We ran r2SCAN on interstitial H in amorphous InGaZnO4 of low density (4.75 g/cm³) (mean over samples) (remark: a learned potential made the glass; the activation energy is too high, to judge by measurements) and found that its long-range migration barrier from the lowest-energy site, charge state +1 is 1.54 eV.